Ag1 Al2 V1 (space group P4/mmm), (110) facet, 9.7-Å-thick slab by hybrid DFT (HSE06) → density of states within about 0.2 eV of the Fermi level 0.260 states/eV per atom
MgY2Sc (space group P4/mmm) by DFT (PBEsol) → density of states within about 0.2 eV of the Fermi level 1.544 states/eV per atom, mean Fermi velocity 1.929 10⁵ m/s, shear modulus (Hill average) 18.85 GPa, Young's modulus (Hill average) 49.47 GPa, elastic constant C11 70.92 GPa, elastic constant C12 21.41 GPa